Task: estimate the HSE06 result for Ba₂AlTaO₆ (barium aluminum tantalate) [No. 186].
Answer: calculated energy gap 5.1 eV

Task: estimate the r²SCAN result for orthorhombic PZO.
Answer: calculated energy gap 3.3 eV

Task: estimate the r²SCAN result for Ti₈Pt₈Si₇Sb [No. 216].
Answer: ρ_calc 9.09 g/cm^3, atomisation energy per atom 5.92 eV per atom and D(E_F) 0.404 per eV per atom

Task: estimate the r²SCAN result for In₂SiF₆ [No. 225].
Answer: rigidity modulus 3 GPa and E 9 GPa